First-principles data

| crystal | space group | system | method | wavenumber of the lowest-lying optical phonon at the Brillouin zone centre (negative if imaginary) [cm⁻¹] |
|---|---|---|---|---|
| RhNiSi4 | R-3m | - | PET-OMat-S (machine-learned potential) | 80.32 |
| AuLuPtRh | Pmmm | fixed ScRhPtAu cell | DFT-r2SCAN | 110.8 |
| AgSc2Sn | Fm-3m | - | PET-OMat-S (machine-learned potential) | 85.20 |
| MgCdPd3Si | R3m | +0.8% uniaxial strain along [1-100] | DFT-PBEsol | -42.50 |